{"formula": "InGaZnO4 (amorphous)", "case": "H atom (neighbours Ga at 1.56 Å (which has 4 O); nearest O at 2.62 and 2.68 Å) at an O vacancy holding one H (charge -1; as H on metal; the missing O was bonded to 1 In and 3 Ga; nearest metals Ga at 2.0 Å, Ga at 2.2 Å, Ga at 2.5 Å, In at 2.5 Å and In at 2.9 Å)", "xc": "HSE06 on r²SCAN geometries", "remark": "such values missed their lab check, which had only other elements; a learned potential made the glass; metals trap two of the electrons, and in HSE06 such forms are almost never as stable as charge +1", "²H quadrupole coupling C_Q (eQV_zz/h) [MHz]": 0.075, "EFG asymmetry parameter η": 0.04}